Computed values

A surface Zn atom (bonded to 4 O; 1.3 Å below the adsorbate-free surface's top heavy atom; one of 2 alike) beside intact adsorbed acetic acid on hydroxylated wurtzite ZnO(0001), with 5.6 bridging OH per nm² (coverage 0.92 per nm²) was studied in HSE06 ΔSCF on r2SCAN+rVV10 geometries (remark: the slab has an unscreened polarization field; the slab's own field lowers the top's lines by roughly 0.2 eV against the substrate's; at best metastable, as a reacted form is lower; a bond of the surface opens), where its ΔBE(Zn 2p3/2) vs. the substrate peak equals 0.48 eV.
Within PBEsol ΔSCF on r2SCAN+rVV10 geometries, a surface Zn atom (bonded to 4 O; 1.1 Å below the adsorbate-free surface's top heavy atom) beside intact adsorbed TiCl4 on amorphous InGaZnO4 with 6.9 OH groups/nm² (coverage 0.86 × 10¹⁴ cm⁻²) (remark: its lab check passed, but had no case like this; one small patch, and a learned potential made the glass; the surface is metastable, as it has a lower form; a bond of the surface opens) is found to have a ΔBE(Zn 2p3/2) vs. the substrate peak of 0.89 eV.
Within HSE06 ΔSCF on r2SCAN+rVV10 geometries, a Zn atom (bonded to 2 C, and to O of the surface) of intact adsorbed ZnMe2 on hydroxylated α-Al2O3(0001) surface with 15.3 bridging OH groups per nm² (coverage 0.73 × 10¹⁴ cm⁻²) (remark: not checked against measurements) is found to have a core-level Zn 2p3/2 binding-energy shift (relative to Zn bonded to 2 C in gaseous ZnMe2) of -2.45 eV.